Computed values

the Cr-Fe compound Cr5Fe3 (Cmmm, no. 65) was studied in r²SCAN (remark: doubtful), where its V/N equals 12.3 Å³/atom.

Nb5Ru (Cmmm) was studied in SevenNet-l3i5 (machine-learned potential), where its V/N equals 17.7 Å³/atom.

Within r²SCAN, indium silver cobalt antimonide (In3Ag2Co2Sb3) (P3m1, no. 156) (-2.4% [1-100] uniaxial strain) is found to have a V/N of 21.2 Å³/atom.

MgAt2 (I-42d, no. 122) was studied in PBEsol, where its V/N equals 43.1 Å³/atom.